Simulation summary

With HISS, we obtain for Si_Al-V_N in aluminum nitride (AlN) (spin-polarized, total moment 1 μB at charge state -1 and 0 μB at charge state -2, not the lowest-energy structure but a metastable one at charge state -2) (remark: one charge is never the lowest (negative U); this method missed its lab check) a transition level above valence band (-1/-2) of 6.00 eV and a transition level below conduction band (-1/-2) of 0.62 eV. With HSE06, we obtain for a pair made of a vanadium dopant on a Si site and a vacancy on the C sublattice in 4H-silicon carbide (4H polytype, charge 0, spin 1/2, on the hexagonal site of C and the hexagonal site of Si, about Cs symmetry, nucleus: Si with 4 C at 1.87 to 1.89 Å, 5.17 Å from the atom with the most spin, mean of 2 alike) (remark: the isotropic part lacks core polarization) a principal ²⁹Si hyperfine value (smallest in size) of 15.3 MHz, a principal ²⁹Si hyperfine value (middle in size) of 15.7 MHz and a principal ²⁹Si hyperfine value (largest in size) of 19.7 MHz. Calculations on H interstitial near the Si(001) interface with Al2O3 (0.5 Å into the amorphous Al2O3 from interface 1, the upper (001) face of Si against Al2O3, bonded to 1 O at charge +1, bonded to 1 Al at charge -1) with TASK (remark: one site in one model; a metastable level in HSE06; its rebonding leaves an atom further out short of a bond; the same calculation in HSE06 missed its lab check) yield a transition level above valence band of Si (0/-1) of 0.95 eV. With optB88-vdW on rev-vdW-DF2 geometries, we obtain for an ordered monolayer of the alkene C13H24 (Si-H* + R-CH=CH2 → Si-CH2CH2R*, R = undec-10-enyl) on H-terminated Si(111) (one H per surface Si atom) (areal density 3.13 nm⁻², 2-molecule supercell) (remark: this kind of calculation missed its lab check; such changes were mostly too negative) a change in work function on coating (the step in the vacuum level, with no band bending) of -0.49 eV. With r²SCAN, we obtain for a Zn atom (bonded to 4 O; 2.48 Å from the defect) at interstitial H (charge -1; as H on metal; nearest metals Zn at 1.7 Å, In at 1.9 Å, Zn at 2.5 Å, Ga at 2.9 Å and In at 3.2 Å) in a-InGaZnO (In:Ga:Zn = 5:1:3) (remark: not checked against measurements; a learned potential made the glass; usually not the lowest form at this charge; without the cell's charged background, about 0.2 eV higher per unit of positive charge; with the core hole its sign may differ) an initial-state Zn 1s binding-energy shift (relative to its element's mean in the defect-free film) of 0.26 eV and an initial-state Zn 1s binding-energy shift (relative to the same atom without the defect) of -0.12 eV. With HISS, we obtain for the N-decorated V_O near the interface between the (001) face of monoclinic HfO2 and amorphous SiO2 (z = 1.5 Å into m-HfO2, with z = 0 at interface 1) (remark: one site in one model; the defect moves or rebonds away from this site; includes a wider rearrangement of the stack; the same calculation in HSE06 missed its lab check) a transition level above valence band of monoclinic HfO2 (+5/+3) of 0.90 eV and a transition level above valence band of monoclinic HfO2 (+3/+2) of 1.71 eV. With r²SCAN ΔSCF on HSE06 geometries, we obtain for an O atom (bonded to 2 Si at 1.61 to 1.62 Å with an angle of 153°; 2.5 Å from the defect's centre; 4.9 Å into the amorphous SiO2 from the other interface) at an O vacancy (charge 0; 5.5 Å into the amorphous SiO2 from the interface) in a stack of SiO2/Si(110) stack (remark: atoms' shifts narrowly missed their lab check; one small model of the interface) a core-level O 1s binding-energy shift (relative to the same atom without the defect) of -0.13 eV. With r²SCAN with HSE06 band edges, we obtain for Mn on Ga's site in GaAl7N8 in Cm (an ordered alloy) (remark: this method missed its lab check on levels) a zero phonon line (hole capture at charge -1) of 2.63 eV, a relaxation energy (hole capture at charge -1) of 0.70 eV, a mean phonon energy (hole capture at charge -1) of 75 meV, a lower bound on the Huang Rhys factor (hole capture at charge -1) of 9.4, a classical barrier to nonradiative capture (hole capture at charge -1) of 1.33 eV and an emission width at 300 K (hole capture at charge -1) of 0.57 eV. With PBEsol on HSE06 geometries, we obtain for Ti_Hf-Zr_Hf in ferroelectric orthorhombic hafnia (charge -1, spin 1/2, about C1 symmetry, nucleus: Hf with 7 O at 2.05 to 2.29 Å, 3.37 Å from the atom with the most spin) (remark: hardly checked against measurements for such a metal; the electron may be partly the host's own; the isotropic part lacks core polarization) an isotropic ¹⁷⁷Hf hyperfine coupling a of 8.02 MHz and an axial ¹⁷⁷Hf hyperfine coupling b (A∥ = a + 2b) of -0.27 MHz. With r²SCAN, we obtain for C_O in hexagonal lanthana in P-3m1 (N↑ − N↓ equivalent to 2 μB at q = 0 and 1 μB at q = -1) (remark: the host also self-traps holes; such values missed their lab check) an emission width at 0 K (hole capture at charge -1) of 0.40 eV. Calculations on anatase TiO2 (I41/amd) doped with Ta on 3.12% of the Ti sites (9.1×10²⁰ cm⁻³) (periodically repeated neutral dopants, lattice constants fixed at the undoped r2SCAN values, no SOC) with LAK on r²SCAN geometries (remark: not checked against measurements) yield a Fermi level above the conduction band edge of 0.309 eV. With r²SCAN+rVV10//rev-vdW-DF2, we obtain for SiH3CH3* → CH3* + SiH3* on C54-TiSi2(111) (Si-terminated) with 1.7 C6H6/nm² preadsorbed (surface cell area 1.82 nm²) (remark: the same calculation in rev-vdW-DF2 missed its lab check on clean surfaces' barriers; it binds differently on the clean surface; the clean surface's cell may differ in width) an energy of the transition state less that on the clean surface, both relative to the gas of 0.00 eV. With G0W0@ωB97X-D3(BJ)//ωB97X-D3(BJ), we obtain for gaseous GaClI2 (name: chlorodiiodogallium) (remark: not checked against measurements) a binding energy of occupied level 2 (counted from the highest, with levels of like energy grouped) of 10.3 eV, a binding energy of occupied level 3 (counted from the highest, with levels of like energy grouped) of 10.5 eV, a binding energy of occupied level 4 (counted from the highest, with levels of like energy grouped) of 10.7 eV, a binding energy of occupied level 5 (counted from the highest, with levels of like energy grouped) of 11.2 eV, a binding energy of occupied level 6 (counted from the highest, with levels of like energy grouped) of 12.3 eV and a binding energy of occupied level 7 (counted from the highest, with levels of like energy grouped) of 12.6 eV. Calculations on *Al(CH3)Cl → *AlCl + *CH3 on the Al-terminated (100) facet of NiAl with rev-vdW-DF2 (remark: this method missed its lab check) yield an activation barrier from the adsorbed reactant of 0.45 eV. Calculations on the reaction Si-N + HCl → Si-Cl + H-N of one molecule with one Si-N bond in a-SiCN:H with 21 at.% H (modeled as Si46N32C26H28) (at one 1.71 Å bond picked for a low transition state and as typical, with the attacked Si bonded to 1 H and 3 N, and the leaving N to 1 H and 2 Si at angles of 92° and 131° to the bond, in the product) with r²SCAN+rVV10 (remark: the glass is a bond-switching model; the attacked bond doesn't fully break) yield a Bader charge of the attacked Si of 2.96 e, a Bader charge of the leaving N of -1.70 e, a Bader charge of the molecule's Cl of -0.77 e and a Bader charge of the transferred H of 0.45 e. With LAK on r²SCAN geometries, we obtain for an O atom (bonded to 1 In and 2 Ga; to 2 In and 2 Ga without the defect; 2.72 Å from the defect) at an O vacancy holding one H (charge -1; as H on metal; the missing O was bonded to 1 In, 1 Ga and 2 Zn; nearest metals Zn at 1.3 Å, Ga at 1.9 Å, Zn at 1.9 Å, In at 2.6 Å and Ga at 3.2 Å) in InGaZnO4 (amorphous, quench rate = 3 K/ps) (remark: such values missed their lab check; a learned potential made the glass; it may ionize in a larger cell; metals trap two of the electrons, and in HSE06 such forms are almost never as stable as charge +1) a quadrupole coupling C_Q of ¹⁷O of -4.98 MHz.